[r2SCAN+rVV10] Si0.5Ge0.5(100)-(2×1) surface, each dimer atom capped by one F, etch step (*Ge)2(*SiF)GeF + HF(g) → (*Ge)2GeF2 + *SiHF (HF breaking the Ge-Si dimer bond), periodic surface cell, 1.22 nm² in area (remark: this method missed its lab check on barriers; one random arrangement of the alloy): activation barrier (from the adsorbed state) = 1.69 eV
[HSE06-D3(BJ)//r2SCAN+rVV10 with a ωB97M-V cluster correction] Si(100)-(2×1), with one H on each dimer atom, reaction Si-H* + Al(acac)3 → Si-Al(acac)2* + Hacac (ligand exchange on a hydrogen-ended surface), 1.18 nm² cell (remark: not checked against measurements; crowded by its periodic images): activation barrier (from the adsorbed state) = 2.36 eV, transition-state energy (relative to the separated reactants) = 1.53 eV, reverse barrier (from the adsorbed products) = 0.23 eV
[HSE06-D3(BJ)//r2SCAN+rVV10] otherwise bare InN(11-20), reaction NH3(g) + CH3* → NH2* + CH4(g) (exchange with a surface group; the molecule's H atom bonds to the surface group's C atom, and the rest of the molecule stays on the surface) at a surface In atom, H on an adjacent N, 1.40 nm² surface cell (remark: not checked against measurements): activation barrier (from the adsorbed state) = 1.81 eV, transition-state energy (relative to the separated reactants) = 0.25 eV, reverse barrier (from the adsorbed products) = 0.41 eV
[HSE06-D3(BJ)//r2SCAN+rVV10] hydroxylated bixbyite In2O3(111) (3.4 bridging OH nm⁻²), reaction O-H* + ZrCp(NMe2)3 → O-Zr(C5H5)(NMe2)2* + HNMe2 (first ligand exchange), slab model with a 1.78 nm² lateral cell (remark: r2SCAN+rVV10 missed its lab check on barriers; a barrierless path may exist): activation barrier (from the adsorbed state) = 0.07 eV, transition-state energy (relative to the separated reactants) = -1.69 eV, reverse barrier (from the adsorbed products) = 0.19 eV
[RPBE//r2SCAN+rVV10] otherwise bare InSb(110), reaction Cl* + H* → HCl(g) (recombinative desorption) at two top atoms that face each other across a trough (In-Cl and Sb-H), slab model with a 1.80 nm² lateral cell (remark: r2SCAN+rVV10 missed its lab check on barriers): activation barrier = 0.41 eV, reverse barrier (from the adsorbed products) = 0.13 eV, overall barrier (largest rise from any state to a later one, desorption included) = 0.41 eV
[HSE06-D3(BJ)//r2SCAN+rVV10] (111) surface of germanium with every outermost atom terminated by a single hydrogen atom, etch step (*Ge)GeHF2 + H2O(g) → *GeH + GeHF2(OH)(g) (H2O breaking the last Ge-Ge back bond), simulation box with 1.25 nm² in-plane area (remark: r2SCAN+rVV10 missed its lab check on barriers): activation barrier (from the adsorbed state) = 1.90 eV, transition-state energy (relative to the separated reactants) = 1.64 eV, reverse barrier (from the adsorbed products) = 1.47 eV, overall barrier (largest rise from any state to a later one, desorption included) = 1.90 eV
[rev-vdW-DF2//r2SCAN+rVV10] 3C-SiC(001)-2x1, H-covered except at the site, reaction SiH2Cl* + H* → SiH2* + HCl(g) (elimination from an adsorbed fragment; the group's Cl leaves with the other site's H, and its Si atom bonds to that site) at the two atoms of one dimer (Si-SiH2Cl and Si-H), slab model with a 1.52 nm² lateral cell (remark: not checked against measurements; a higher saddle may lie on the way; other bonds change too): activation barrier = 2.53 eV, reverse barrier (from the adsorbed products) = 0.25 eV
[HSE06-D3(BJ)//r2SCAN+rVV10] surface-fluorinated α-Al2O3(0001), 15.3 F nm⁻², ligand transfer F* + SiFCl3 → Cl* + SiF2Cl2, which hands Cl to a top Al atom (originally bonded to 3 O and 3 F), periodic surface cell, 1.37 nm² in area (remark: r2SCAN+rVV10 missed its lab check on barriers; a surface atom is also pulled from its site): activation barrier (from the adsorbed state) = 3.24 eV, transition-state energy (relative to the separated reactants) = 2.85 eV, reverse barrier (from the adsorbed products) = 1.04 eV, overall barrier (largest rise from any state to a later one, desorption included) = 3.24 eV
[r2SCAN+rVV10] hydroxylated wurtzite ZnO(0001), with 5.6 bridging OH per nm², reaction O-ZnMe* + H2O → O-Zn(OH)* + CH4 (co-reactant's ligand exchange; following O-H* + ZnMe2 → O-ZnMe* + CH4; the grafted Zn is bonded to one O and one OH of the surface), 1.08 nm² cell (remark: this method missed its lab check on barriers; a lower path may exist; the barrier may be largely the molecule's release from another site; the polar slab has an unscreened field): activation barrier (from the adsorbed state) = 1.29 eV, transition-state energy (relative to the separated reactants) = 0.07 eV, reverse barrier (from the adsorbed products) = 1.18 eV
[rev-vdW-DF2//r2SCAN+rVV10] bare Al(111), reaction AlMe2* → AlMe* + Me* (further dissociation; following AlMe3 → AlMe2* + Me*; the grafted Al is bonded to two Al of the surface), 1.10 nm² cell (remark: not checked against measurements): activation barrier = 0.28 eV, reverse barrier = 0.14 eV
[RPBE//r2SCAN+rVV10] bare anatase TiO2(101), reaction AlMe2(OiPr) → AlMe(OiPr)* + Me* (dissociative adsorption), 1.16 nm² cell (remark: r2SCAN+rVV10 missed its lab check on barriers; a lower path may exist): activation barrier (from the adsorbed state) = 0.84 eV, transition-state energy (relative to the separated reactants) = 0.09 eV, reverse barrier = 0.85 eV
[HSE06-D3(BJ)//r2SCAN+rVV10] clean GaAs(110) surface, reaction AsH3(g) → AsH2* + H* (dissociative adsorption; AsH2 goes to the Ga atom and H to the As atom) at two top atoms that face each other across a trough (bare Ga and bare As), slab model with a 1.35 nm² lateral cell (remark: r2SCAN+rVV10 missed its lab check on barriers): activation barrier (from the adsorbed state) = 0.46 eV, transition-state energy (relative to the separated reactants) = -0.38 eV, reverse barrier = 0.24 eV